Relaxed structures from a DFT study of these cases:
- bulk polar (Pca21) HfO2; stress-free
- bulk fcc Ir; stress-free
- a shorted capacitor of polar (Pca21) HfO2 (001) between Ir(110) electrodes; 8 cation planes thick, fcc Ir strained to fit the film, abrupt single-domain model

They can include metastable forms, forms that only their symmetry keeps from distorting, and reference structures, such as a clean host or a free molecule. Many lattices were held, and may come from another functional. Learned potentials proposed many of the starting structures, and made any amorphous part.

A periodic stack of film and electrode (48 Hf, 56 Ir and 96 O atoms), relaxed in r2SCAN+rVV10 with its third lattice vector free:
200
Lattice="5.2214 0 0 0 15.0354 0 0.7875 3.8706 30.9594" pbc="T T T"
Hf 2.389 2.581 0.044
Hf 4.993 9.82 0.021
Hf 4.996 4.748 0.07
Hf 2.381 7.625 0.082
O 3.293 0.827 0.587
O 0.658 1.506 0.648
O 0.693 11.555 0.616
O 3.254 5.849 0.65
O 0.642 6.523 0.656
O 3.274 10.882 0.671
O 3.956 13.49 1.14
O 1.339 13.935 1.144
O 3.923 3.454 1.311
O 1.316 3.882 1.309
O 3.93 8.508 1.302
O 1.309 8.936 1.304
Hf 0.136 12.542 2.438
Hf 2.744 14.881 2.43
Hf 0.142 2.487 2.534
Hf 2.743 4.873 2.533
Hf 0.129 7.521 2.529
Hf 2.752 9.902 2.533
O 4.487 0.794 3.155
O 1.908 1.544 3.16
O 4.507 5.81 3.186
O 1.898 6.583 3.181
O 4.514 10.848 3.173
O 1.875 11.593 3.167
O 3.794 13.501 3.694
O 1.185 13.927 3.696
O 3.812 3.477 3.782
O 1.202 3.891 3.781
O 3.811 8.499 3.779
O 1.198 8.911 3.78
Hf 2.405 2.525 5.032
Hf 5.013 4.842 5.043
Hf 2.402 7.551 5.042
Hf 5.015 9.869 5.032
Hf 2.397 12.563 4.994
Hf 5.007 14.865 4.991
O 3.256 0.805 5.677
O 0.632 1.554 5.663
O 3.246 5.817 5.686
O 0.637 6.574 5.686
O 3.243 10.839 5.668
O 0.646 11.588 5.681
O 3.949 13.499 6.247
O 1.338 13.932 6.247
O 3.946 3.475 6.289
O 1.338 3.893 6.287
O 3.948 8.498 6.285
O 1.337 8.917 6.287
Hf 5.36 2.521 7.539
Hf 2.748 4.853 7.545
Hf 5.359 7.543 7.544
Hf 2.749 9.876 7.538
Hf 5.363 12.557 7.525
Hf 2.751 14.875 7.524
O 1.906 1.561 8.183
O 4.517 5.813 8.189
O 1.906 6.581 8.189
O 4.518 10.834 8.18
O 1.902 11.596 8.189
O 4.511 15.837 8.189
O 3.817 3.475 8.796
O 1.204 3.899 8.795
O 3.816 8.497 8.791
O 1.205 8.92 8.792
O 3.815 13.502 8.782
O 1.204 13.933 8.782
Hf 5.013 4.85 10.05
Hf 2.404 7.548 10.047
Hf 5.016 9.874 10.048
Hf 2.399 12.561 10.048
Hf 5.01 14.877 10.048
Hf 2.403 2.528 10.052
O 0.626 1.578 10.682
O 3.24 5.808 10.678
O 0.629 6.59 10.676
O 3.236 10.821 10.673
O 0.628 11.609 10.686
O 3.24 15.83 10.69
O 3.944 3.475 11.309
O 1.336 3.911 11.31
O 3.948 8.491 11.303
O 1.335 8.925 11.302
O 3.943 13.499 11.312
O 1.332 13.941 11.312
Hf 5.372 7.527 12.545
Hf 2.762 9.871 12.542
Hf 5.373 2.535 12.554
Hf 2.762 4.873 12.551
Hf 5.371 12.56 12.563
Hf 2.758 14.884 12.565
O 4.565 5.765 13.133
O 1.954 6.636 13.131
O 4.556 10.79 13.127
O 1.952 11.638 13.14
O 1.942 16.65 13.143
O 4.558 15.807 13.151
O 3.835 3.466 13.834
O 1.231 3.94 13.835
O 3.841 8.466 13.823
O 1.226 8.938 13.819
O 3.842 13.493 13.845
O 1.23 13.952 13.847
Hf 2.371 7.585 15.048
Hf 4.983 9.847 15.033
Hf 2.412 12.519 15.041
Hf 5.018 14.927 15.047
Hf 2.369 2.562 15.054
Hf 4.982 4.823 15.057
O 3.194 5.788 15.507
O 0.584 6.621 15.502
O 3.18 10.73 15.528
O 0.547 11.66 15.491
O 3.155 15.784 15.507
O 0.558 16.721 15.539
O 3.847 3.429 16.411
O 1.262 3.944 16.401
O 3.882 8.469 16.38
O 1.239 8.986 16.39
O 3.879 13.465 16.391
O 1.277 13.979 16.396
Hf 5.394 12.478 17.381
Hf 2.784 14.968 17.405
Hf 2.73 4.994 17.457
Hf 5.348 7.43 17.45
Hf 5.37 2.593 17.608
Hf 2.77 9.789 17.602
O 1.988 11.649 17.708
O 4.621 15.75 17.707
O 4.653 5.556 17.842
O 2.049 6.879 17.831
O 4.517 10.763 17.946
O 1.93 16.71 17.921
Ir 4.493 4.37 19.677
Ir 1.875 8.103 19.672
Ir 4.459 8.087 19.849
Ir 4.45 11.833 19.802
Ir 1.863 11.87 19.778
Ir 1.838 15.694 19.822
Ir 4.468 15.678 19.809
Ir 1.855 4.391 19.878
Ir 3.147 13.739 21.05
Ir 0.549 9.933 21.062
Ir 3.148 9.932 21.115
Ir 5.755 13.76 21.058
Ir 3.156 17.588 21.095
Ir 5.756 17.594 21.119
Ir 0.55 6.25 21.185
Ir 3.159 6.263 21.178
Ir 1.84 11.848 22.416
Ir 4.454 15.645 22.436
Ir 4.456 11.837 22.476
Ir 1.848 15.65 22.483
Ir 4.457 4.379 22.566
Ir 1.838 8.119 22.555
Ir 4.456 8.142 22.63
Ir 1.851 4.364 22.65
Ir 3.153 13.732 23.811
Ir 5.767 13.729 23.824
Ir 3.16 17.479 23.916
Ir 5.761 17.486 23.912
Ir 3.15 6.252 23.981
Ir 5.762 6.253 23.98
Ir 5.766 10.05 23.951
Ir 3.146 10.055 23.964
Ir 4.458 4.339 25.318
Ir 1.846 4.354 25.344
Ir 1.849 15.562 25.256
Ir 4.458 15.564 25.257
Ir 1.841 8.11 25.351
Ir 4.452 8.104 25.373
Ir 1.851 12.017 25.371
Ir 4.463 12.013 25.359
Ir 3.149 17.438 26.643
Ir 5.756 17.461 26.644
Ir 3.152 10.032 26.677
Ir 5.765 10.06 26.673
Ir 3.155 6.132 26.896
Ir 5.762 6.15 26.877
Ir 3.145 13.941 26.976
Ir 5.751 13.943 27.004
Ir 1.853 8.2 27.97
Ir 4.462 8.201 27.986
Ir 1.845 11.871 27.999
Ir 4.455 11.869 27.988
Ir 1.851 4.202 28.146
Ir 4.444 4.204 28.124
Ir 1.841 15.804 28.264
Ir 4.467 15.806 28.295
O 1.82 17.576 29.527
O 4.426 17.64 29.525
O 4.466 7.498 29.83
O 1.867 7.585 29.837
O 4.465 12.524 29.837
O 1.836 12.581 29.834
Hf 3.193 16.446 30.853
Hf 5.803 18.705 30.855

A periodic stack of film and electrode (48 Hf, 56 Ir and 96 O atoms), relaxed in r2SCAN+rVV10 with its third lattice vector free:
200
Lattice="5.2214 0 0 0 15.0354 0 0.8135 3.8584 31.0341" pbc="T T T"
Hf 2.446 12.502 0.02
Hf 2.406 2.624 0.053
Hf 5.012 4.761 0.113
Hf 2.411 7.616 0.124
O 3.341 0.893 0.658
O 0.681 1.562 0.678
O 3.271 5.845 0.688
O 0.661 6.52 0.697
O 3.332 10.846 0.723
O 0.73 11.502 0.679
O 1.346 13.968 1.062
O 3.987 13.508 1.185
O 3.941 3.469 1.34
O 1.34 3.902 1.339
O 3.968 8.507 1.323
O 1.341 8.93 1.323
Hf 2.759 14.892 2.443
Hf 0.141 12.528 2.456
Hf 0.159 2.5 2.567
Hf 2.763 4.877 2.57
Hf 0.153 7.524 2.558
Hf 2.78 9.889 2.569
O 4.494 0.806 3.181
O 1.914 1.544 3.195
O 4.531 5.813 3.216
O 1.924 6.593 3.21
O 4.527 10.862 3.228
O 1.909 11.601 3.17
O 3.801 13.516 3.72
O 1.192 13.927 3.68
O 3.829 3.48 3.811
O 1.22 3.898 3.81
O 3.835 8.497 3.807
O 1.22 8.921 3.807
Hf 2.418 12.56 5.008
Hf 5.022 14.866 5.006
Hf 2.42 2.523 5.061
Hf 5.03 4.844 5.076
Hf 2.419 7.552 5.074
Hf 5.033 9.869 5.068
O 3.278 0.806 5.702
O 0.647 1.555 5.687
O 3.262 5.817 5.711
O 0.654 6.578 5.712
O 3.257 10.841 5.697
O 0.666 11.591 5.698
O 3.961 3.475 6.316
O 1.353 3.894 6.314
O 3.962 8.497 6.314
O 1.351 8.919 6.316
O 3.968 13.499 6.266
O 1.358 13.933 6.253
Hf 5.378 12.556 7.544
Hf 2.767 14.872 7.544
Hf 5.374 2.518 7.566
Hf 2.763 4.85 7.574
Hf 5.374 7.541 7.574
Hf 2.764 9.875 7.57
O 1.921 1.559 8.205
O 4.532 5.811 8.212
O 1.922 6.581 8.213
O 4.536 10.833 8.202
O 1.916 11.596 8.212
O 4.524 15.835 8.214
O 3.83 3.472 8.821
O 1.218 3.896 8.82
O 3.831 8.495 8.82
O 1.221 8.919 8.821
O 3.829 13.498 8.803
O 1.218 13.931 8.799
Hf 2.416 2.522 10.078
Hf 5.027 4.846 10.078
Hf 2.417 7.544 10.077
Hf 5.03 9.87 10.077
Hf 2.412 12.557 10.072
Hf 5.022 14.871 10.072
O 0.639 1.572 10.706
O 3.252 5.803 10.701
O 0.641 6.587 10.699
O 3.248 10.818 10.696
O 0.642 11.606 10.71
O 3.254 15.825 10.716
O 3.955 3.469 11.333
O 1.348 3.904 11.334
O 3.959 8.487 11.33
O 1.346 8.921 11.33
O 3.956 13.494 11.337
O 1.344 13.936 11.335
Hf 5.382 2.527 12.578
Hf 2.772 4.867 12.577
Hf 5.383 7.522 12.573
Hf 2.774 9.866 12.572
Hf 5.383 12.553 12.59
Hf 2.769 14.875 12.591
O 4.576 5.759 13.155
O 1.965 6.632 13.153
O 4.567 10.784 13.153
O 1.964 11.632 13.166
O 4.565 15.802 13.183
O 1.95 16.639 13.169
O 3.852 8.46 13.849
O 1.237 8.932 13.848
O 3.844 3.459 13.855
O 1.238 3.929 13.857
O 3.852 13.485 13.871
O 1.24 13.945 13.874
Hf 2.381 2.548 15.075
Hf 4.991 4.816 15.08
Hf 2.38 7.58 15.074
Hf 4.993 9.84 15.065
Hf 2.424 12.508 15.07
Hf 5.025 14.914 15.078
O 3.201 5.78 15.523
O 0.594 6.614 15.523
O 0.56 11.653 15.516
O 3.168 15.776 15.55
O 3.192 10.721 15.555
O 0.572 16.704 15.57
O 3.856 3.42 16.424
O 1.276 3.93 16.417
O 3.893 8.459 16.406
O 1.25 8.977 16.422
O 3.889 13.456 16.421
O 1.289 13.969 16.427
Hf 5.407 12.47 17.409
Hf 2.74 4.986 17.473
Hf 5.356 7.416 17.477
Hf 2.792 14.951 17.45
Hf 5.378 2.587 17.623
Hf 2.785 9.758 17.648
O 1.986 11.61 17.742
O 4.662 5.543 17.849
O 4.621 15.749 17.757
O 2.06 6.873 17.858
O 4.514 10.764 17.974
O 1.929 16.689 17.964
Ir 4.488 4.314 19.677
Ir 1.875 8.061 19.718
Ir 4.448 11.835 19.823
Ir 1.858 11.889 19.797
Ir 1.857 4.352 19.89
Ir 4.457 8.062 19.871
Ir 1.843 15.699 19.863
Ir 4.476 15.671 19.854
Ir 3.147 9.926 21.132
Ir 5.77 9.933 21.07
Ir 3.148 13.743 21.085
Ir 5.756 13.756 21.115
Ir 3.17 6.211 21.183
Ir 5.769 6.185 21.174
Ir 3.16 17.589 21.16
Ir 5.756 17.593 21.164
Ir 1.845 11.835 22.444
Ir 1.836 8.066 22.514
Ir 4.455 11.818 22.492
Ir 1.851 15.658 22.515
Ir 4.449 15.655 22.478
Ir 4.46 4.362 22.642
Ir 4.466 8.099 22.617
Ir 1.853 4.346 22.696
Ir 5.762 13.802 23.804
Ir 5.77 9.968 23.923
Ir 3.151 13.748 23.895
Ir 3.148 6.262 24.009
Ir 5.763 6.264 24.012
Ir 3.15 9.988 23.953
Ir 3.162 17.461 23.997
Ir 5.766 17.47 24.01
Ir 4.419 11.849 25.315
Ir 1.917 11.859 25.321
Ir 1.846 4.386 25.369
Ir 4.45 4.372 25.374
Ir 1.841 8.099 25.407
Ir 4.456 8.092 25.43
Ir 1.868 15.595 25.389
Ir 4.445 15.6 25.39
O 5.765 13.256 25.759
Ir 3.169 10.024 26.73
Ir 5.758 17.534 26.712
Ir 5.781 10.061 26.792
Ir 3.143 17.499 26.75
Ir 5.753 6.158 26.927
Ir 3.141 6.151 26.963
Ir 3.16 14.265 27.406
Ir 5.782 14.285 27.553
Ir 1.859 8.18 28.032
Ir 1.88 12.023 27.966
Ir 4.474 12.003 27.971
Ir 4.471 8.194 28.055
Ir 4.408 4.297 28.223
Ir 1.804 4.194 28.267
Ir 4.459 16.093 28.631
Ir 1.859 16.231 28.585
O 4.351 17.872 29.759
O 4.501 7.535 29.921
O 1.905 7.631 29.924
O 4.525 12.406 29.919
O 1.899 12.48 29.915
Hf 5.845 13.627 31.02
Hf 5.826 18.789 30.955
